Calculated properties

[HSE06 (partly with r²SCAN force constants) + T-matrix and Boltzmann transport] magnesium monoxide (MgO) in Fm-3m, scandium substitutional on magnesium (ScMg), charge +1, no free-carrier scattering, 1e20 defects/cm³ (remark: the same calculation in r2SCAN missed its lab check on dopants that give free carriers; the defect's scattering is probably a little low): reduction in lattice thermal conductivity at 300 K = 9.9 %, additional thermal resistivity at 300 K = 2.0 m K/kW
[RPBE//rev-vdW-DF2] the reaction cyclo[C(CH2CH3)(O)CCHCHCH]* → cyclo[C(CH2CH3)(O)CCCHCH]* + H* on Ru(10-15) (remark: not checked against measurements): reaction energy with each species adsorbed separately = -0.25 eV